Computed values

ordered Ge0.5Si2.5N4 (space group I-4), neutral Si vacancy (site 1 of 2), 28-atom cell, from the pure elements / PBE / ΔEf 10.12 eV
BaNCSCl (space group P2_1/m) / revPBE (remark: doubtful: it includes the strain energy of another functional's geometry) / formation energy -1.06 eV per atom